{"formula": "rock-salt GaTe", "sg": "Fm-3m", "xc": "LDA", "density of states within about 0.2 eV of the Fermi level [states/eV per atom]": 0.418, "mean Fermi velocity [10⁵ m/s]": 11.01}
{"formula": "Ni6Ca2P5", "sg": "I4/mmm, #139", "xc": "PBE", "lattice constant a [Å]": 3.869, "lattice constant c [Å]": 23.80}
{"formula": "AlCNi3", "sg": "Pm-3m, #221", "xc": "LDA", "bulk modulus [GPa]": 248}
{"formula": "ZrTiSi2O8", "sg": "P1", "xc": "MACE-MPA-0 (machine-learned potential)", "formation energy [eV per atom]": -3.07}
{"formula": "AlPtMo6", "sg": "Pm-3, #200", "case": "biaxial ε_∥ = -0.8%, (110) plane", "xc": "PBEsol", "volume [Å³ per atom]": 15.0}
{"formula": "Ni3Pt3Fe2", "sg": "P4mm, #99", "xc": "EAM (force field)", "lowest optical phonon at the zone centre (negative if imaginary) [cm⁻¹]": 93.33}
{"formula": "PbHgF6", "sg": "P4/mmm, #123", "xc": "r2SCAN+rVV10", "density of states within about 0.2 eV of the Fermi level [states/eV per atom]": 0.131}
{"formula": "CdCuO2", "sg": "P3m1, #156", "xc": "rSCAN", "density of states within about 0.2 eV of the Fermi level [states/eV per atom]": 0.732, "mean Fermi velocity [10⁵ m/s]": 1.961}
{"formula": "SnCuO3", "sg": "R32, #155", "case": "5 GPa", "xc": "PBEsol", "lattice constant a [Å]": 5.186, "lattice constant c [Å]": 14.09, "density [g/cm³]": 6.988, "mean distance to the nearest neighbour [Å]": 2.011, "mean distance from the Cu site to its 6 nearest neighbours [Å]": 2.090}
{"formula": "Zn2SrN2", "sg": "P2/m, #10", "case": "+0.8% [100] uniaxial strain", "xc": "optB88-vdW", "density of states within about 0.2 eV of the Fermi level [states/eV per atom]": 0.216, "energy relative to the unstrained cell [meV/atom]": 0.265, "uniaxial stress, positive in tension [GPa]": 0.727}
{"formula": "Ni9PtCo2", "sg": "P4/mmm, #123", "xc": "PBE", "volume [Å³ per atom]": 11.3}
{"formula": "WSnO5", "sg": "Pm, #6", "xc": "PBE", "lattice constant a [Å]": 3.826, "lattice constant b [Å]": 3.802, "lattice constant c [Å]": 6.835, "density [g/cm³]": 6.452, "mean distance to the nearest neighbour [Å]": 1.910, "β of the conventional cell [°]": 98.07}
{"formula": "Sn6Cu5Au", "sg": "P-3m1, #164", "case": "-0.75% [0001] uniaxial strain", "xc": "PET-OMat-S (machine-learned potential)", "volume [Å³ per atom]": 20.1}
{"formula": "AgCoMo6", "sg": "Pm-3, #200", "case": "+1.6% biaxial (001) strain at constant perpendicular cell length", "xc": "EAM (force field)", "energy relative to the unstrained cell [meV/atom]": 13.96, "mean in-plane stress, positive in tension [GPa]": 8.598}
{"formula": "Na2Li2TeSe", "sg": "R3m", "xc": "LDA", "computed smallest direct gap [eV]": 2.181}
{"formula": "SnNbPb2O6", "sg": "I4mm, #107", "xc": "PBE", "density of states within about 0.2 eV of the Fermi level [states/eV per atom]": 0.474}